[r2SCAN+rVV10 with HSE06 band edges] Fm-3m RbF(100) on Pm-3m PbTiO3(100): VBO (RbF relative to PbTiO3) = -3.43 eV, CBO (RbF relative to PbTiO3) = 1.61 eV
[HSE06] ordered CdTe0.75Se0.25 (space group #25): computed band gap E_g = 1.39 eV
[r2SCAN+rVV10] Pm-3m ScPt(110) on P-421m BaSe3(101) (remark: this method failed a lab check: work of separation): ideal work of separation (W_sep) = 2.24 J m⁻²
[r2SCAN+rVV10 with HSE06 band edges] rock-salt LiI(100) deposited on orthorhombic CaSO4(010): VBO (LiI relative to CaSO4) = 2.74 eV, CBO (LiI relative to CaSO4) = -0.514 eV
[r2SCAN+rVV10] rock-salt TbAs(100) with a bcc Ta(100) overlayer: ideal work of separation (W_sep) = 2.13 J m⁻², minimum atom–atom distance between film and substrate = 2.63 Å, Φ(Ta) − Φ(TbAs) = 0.0655 eV
[r2SCAN+rVV10] HfGeO4(001)–Ni(111) interface (remark: this method failed a lab check: a work of adhesion's change between two substrates): separation work = 1.27 J m⁻², work of adhesion W_ad (at most 2γ_metal) = 1.27 J m⁻², wetting angle = 119 degrees
[a dielectric-dependent hybrid + SOC] AgNbO3/NaNbO3, (001) orientation, at the in-plane lattice constant of KSbO3: VBO (AgNbO3 relative to NaNbO3) = 0.686 eV, computed band gap of AgNbO3 = 2.27 eV, computed band gap of NaNbO3 = 3.24 eV
[r2SCAN] CdZnTe2(110)/NiAs interface: interface energy per unit area = 0.853 J m⁻²
[r2SCAN+rVV10 with HSE06 band edges] orthorhombic SrZrO3(010) deposited on cubic PbS(100): VBO (SrZrO3 relative to PbS) = -2.96 eV, CBO (SrZrO3 relative to PbS) = 1.90 eV
[r2SCAN+rVV10 with HSE06 band edges] δ-Ni2Si(101)/orthorhombic SrHfO3(001) contact (remark: this method failed a lab check: a barrier's change between two metals on one substrate): E_c − E_F at the interface = 1.99 eV, E_F − E_v at the interface = 3.76 eV
[r2SCAN+rVV10 with HSE06 band edges] orthorhombic ZnSb(010) deposited on skutterudite IrAs3(110): VBO (ZnSb relative to IrAs3) = -0.604 eV, CBO (ZnSb relative to IrAs3) = -0.668 eV
[HSE06 + SOC] ZnxCd1−xSe (x = 0.5625)/Zn0.1875Cd0.1875Mg0.625Se, (001) orientation, at the in-plane lattice constant of InP: CBO (Zn0.1875Cd0.1875Mg0.625Se relative to Zn0.5625Cd0.4375Se) = 0.498 eV, VBO (Zn0.5625Cd0.4375Se relative to Zn0.1875Cd0.1875Mg0.625Se) = 0.512 eV, computed band gap of Zn0.5625Cd0.4375Se = 1.78 eV, computed band gap of Zn0.1875Cd0.1875Mg0.625Se = 2.79 eV